{"compound": "defect-free freestanding 1H-WSe₂ monolayer with one Br atom on it", "method": "r2SCAN+rVV10", "remark": "bonds of the sheet break open; new bonds form within the sheet; the atom probably desorbs more easily than it passes", "zero-point energy correction to the permeation barrier from the adsorption site [eV]": 0.01}
{"compound": "one C atom on free-standing graphene with a six-atom hole (one ring) whose 6 rim atoms each carry one H", "method": "r2SCAN+rVV10", "remark": "a lower site may be missing; only between two bound sites, not for getting free; leaving the opening costs more; changing places with one of the sheet's atoms may be far easier", "zero-point energy correction to the permeation barrier from the adsorption site [eV]": -0.06}